* a bilayer of H-WSeTe (Te-W-Se from the bottom) on H-WSeTe (Se-W-Te from the bottom) with its upper layer shifted 7/12 of the cell's long diagonal from AbA AcA stacking, sites lettered from the bottom, anions in capitals, AbA BaB is at 1/3: r2SCAN+rVV10 (remark: not checked against measurements) ΔE relative to AbA BaB stacking 43.26 meV per unit cell, spacing of the atomic planes bounding the van der Waals gap 3.864 Å
* antiparallel bilayer of H-WTe2 with its upper layer shifted 1/6 of the cell's long diagonal from AbA AcA stacking, sites lettered from the bottom, anions in capitals, AbA BaB is at 1/3: r2SCAN+rVV10 (remark: not checked against measurements) ΔE relative to AbA BaB stacking 61.70 meV per unit cell, spacing of the atomic planes bounding the van der Waals gap 3.952 Å